| Compound | Space group | System | Method | Remark | Result |
|---|---|---|---|---|---|
| elementary step Si3H8* → SiH3SiHSiH3* + H* on Mo3Si(110) (Si termination) with CO pre-adsorbed at 3.0 per nm² | - | 1.35 nm² cell | optB88-vdW//rev-vdW-DF2 | the same calculation in rev-vdW-DF2 missed its lab check on clean surfaces' barriers; an adsorbate has partly split | E_a of the reverse step, with the products adsorbed apart as the reference 0.67 eV |
| ruthenium dioxide | P42/mnm, No. 136 | helium at an interstitial site, under 1 bar of He, if no compound forms | RPBE on rescaled r2SCAN geometries | not checked against measurements; run without spin, though r2SCAN would give the crystal moments | log₁₀ solubility of He (He/host atomic ratio) at 100 °C -38.5; log₁₀ solubility of He (He/host atomic ratio) at 400 °C -24.2; log₁₀ solubility of He (He/host atomic ratio) at 800 °C -17.6 |